Formula	Symmetry	System	Theory	Unit-cell parameter a [Å]	Lattice parameter c [Å]	Volumetric mass density [g/cc]	Mean NN distance [Å]	min. Pt–1NN distance [Å]	Longest Pt bond length in the first coordination shell [Å]
Ni₄Pt₃Ge₄	P3m1, No. 156	+2.4% uniaxial strain along [0001]	r2SCAN	3.926	11.78	11.73	2.398	2.427	2.947